Simulation summary

LaMgSi2 (P-3m1); DFT (r2SCAN); formation energy: -0.5 eV per atom
Sr2ZnO6Se (Pca21, orthorhombic); DFT (r2SCAN); formation energy: -2.0 eV per atom
Ti3SrO4 (Cmcm, orthorhombic); r2SCAN+U; formation energy: -2.7 eV per atom
VAs2O4 (P42/mbc); DFT (r2SCAN); formation energy: -1.6 eV per atom
VZrGe2 (Pbam, orthorhombic), spin polarisation off; DFT (r2SCAN); formation energy: -0.6 eV per atom
Mo2NbSc (Fm-3m, cubic); DFT (r2SCAN); formation energy: 0.2 eV per atom
Pd4Nb3C3 (Pbcm, orthorhombic); DFT (r2SCAN); formation energy: -0.4 eV per atom
Au2ZrAsP (P21/m, monoclinic); r2SCAN+rVV10; formation energy: -0.6 eV per atom